Calculated properties

Formula	Symmetry	System	Method	Atomic volume [Å³ per atom]
Au2InAl3	R-3m	-	r2SCAN meta-GGA	19.4
monoclinic W$_{4}$Ni$_{2}$Rh$_{3}$Ir$_{7}$	Pm	-	r2SCAN meta-GGA	14.0
hexagonal Ca$_{2}$In$_{2}$AlAs$_{3}$Te	P6$_{3}$mc	-	r²SCAN+rVV10	26.8
monoclinic CdP$_{6}$ON$_{10}$	C2/m	-	r²SCAN+rVV10	10.7
trigonal Sc$_{3}$Hf$_{6}$Ti$_{3}$AsTe$_{23}$	P31m	-	r2SCAN meta-GGA	32.5
monoclinic Mg$_{4}$TaNbN$_{6}$	C2	-	r2SCAN meta-GGA	10.4
hexagonal Pa$_{2}$ZrN$_{3}$	P6$_{3}$/mmc	-	r2SCAN meta-GGA	14.1
hexagonal tantalum arsenide	P6$_{3}$/mmc	-	r2SCAN meta-GGA	17.6
orthorhombic Zn$_{2}$ScTi$_{2}$TaO$_{10}$	Pmmn	-	r2SCAN meta-GGA	12.1
orthorhombic WIr$_{8}$Tl	Cmmm	-	r2SCAN meta-GGA	16.2
orthorhombic TiVB$_{3}$	Cmcm	-	r2SCAN meta-GGA	8.8
hexagonal ScFe$_{4}$Zn	P6$_{3}$mc	-	r2SCAN meta-GGA	13.8
trigonal Gd$_{2}$O(CO$_{3}$)$_{2}$	P321	-	HSE06 hybrid DFT	12.2
tetragonal Ra$_{3}$GaN$_{3}$	P4/mmm	-	r2SCAN meta-GGA	25.5
monoclinic Ag$_{2}$W$_{5}$S$_{12}$	P2	-	r²SCAN+rVV10	21.9
YPd4HgCd	Cmmm	-	DFT-LDA	16.6
monoclinic La$_{6}$(OH)As$_{5}$F	P2/m	no spin	r²SCAN+D4	25.1
SiTe2	P63mc	-	r²SCAN+D4	28.0
orthorhombic Co$_{6}$GaB$_{2}$	Immm	-	r2SCAN meta-GGA	9.6
cubic In$_{3}$Al$_{5}$O$_{12}$	Ia$\bar{3}$d	-	r2SCAN meta-GGA	10.4
monoclinic Zr$_{3}$Sn$_{7}$O$_{20}$	P2/m	-	HSE06 hybrid DFT	12.2
orthorhombic V$_{15}$OsB$_{16}$	Pmm2	-	r2SCAN meta-GGA	9.0
Mo6Se7	R3	-	r2SCAN meta-GGA	23.0
Th2PaP4	I-42d	-	r2SCAN meta-GGA	22.4
tetragonal Ba$_{2}$Sr$_{2}$Cu$_{2}$MgScO$_{5}$TeSeF	P4/nmm	-	HSE06+D3	16.5
cubic Li$_{3}$Cu$_{2}$Al$_{3}$Se$_{6}$I$_{2}$	I$\bar{4}$3m	-	r²SCAN+rVV10	23.5
trigonal Zr$_{9}$C$_{6}$As$_{4}$	P$\bar{3}$m1	-	r2SCAN meta-GGA	15.7
trigonal CsCaSiTe$_{3}$	P$\bar{3}$1m	-	r²SCAN+rVV10	39.1
monoclinic La$_{18}$ThTa$_{4}$PoO$_{42}$	Cm	no spin	r²SCANh	15.4
rhombohedral RhCu$_{7}$Al$_{6}$	R$\bar{3}$m	-	r2SCAN meta-GGA	12.7
cubic CsAg$_{4}$I$_{5}$	P2$_{1}$3	-	r²SCAN+rVV10	36.4
rhombohedral Ta$_{10}$Se$_{5}$S$_{14}$	R3	-	r²SCAN+rVV10	19.6